amorphous InGaZnO4, Zn atom (bonded to 5 O at 1.96 to 2.31 Å), defect-free, quenched sample 1 by LAK on r²SCAN geometries (remark: such values missed their lab check; a learned potential made the glass) -> electric quadrupole interaction constant C_Q(⁶⁷Zn) -23.1 MHz